{"formula": "KFeAlH6", "sg": "P312", "xc": "LDA", "me* [m_0]": 1.42}
{"formula": "La2HfO2", "sg": "I4/mmm", "xc": "PBEsol", "ΔEf [eV per atom]": -1.74}
{"formula": "bcc In", "xc": "r2SCAN", "lattice constant a [Å]": 3.759, "ρ_calc [g cm⁻³]": 7.177, "mean nearest-neighbor separation [Å]": 3.256, "experimental value": "In (distorted ccp, I4/mmm): density 7.31 g/cm³"}
{"formula": "B5PAs3Sb", "sg": "R3m", "case": "+1% biaxial strain in the (0001) plane, other dimensions held", "xc": "PBEsol", "me* [m_0]": 0.33}